Computed values

Calculations on an O atom (neighbours Ga at 1.93 Å (which has 4 O), Zn at 2.00 Å (4 O), Zn at 2.04 Å (4 O), Ga at 2.14 Å (4 O); 2.56 Å from the defect) at an O vacancy holding one H (charge +1; as H on metal; the missing O was bonded to 3 Ga; nearest metals Ga at 1.9 Å, Ga at 2.4 Å, Ga at 2.8 Å, Zn at 2.9 Å and Zn at 3.4 Å) in amorphous Ga-Zn oxide (Ga:Zn = 1:1) with HSE06 on r²SCAN geometries (remark: such values missed their lab check; a learned potential made the glass) yield a ¹⁷O QCC (C_Q) of 1.94 MHz and an electric field gradient asymmetry parameter of 0.31.